DFT results

N on C's site with added H near the interface of nitrided SiO2 on the polar faces of 4H-SiC (6.4 Å into the 4H-SiC from interface 1, the Si face, (0001), of 4H-SiC against nitrided SiO2) was studied in TASK (remark: one site in one model; one charge is only metastable; the passivant doesn't stay bonded at the defect; the same calculation in HSE06 missed its lab check), where its (+1/0) charge transition level above the VBM of 4H-SiC equals -0.03 eV.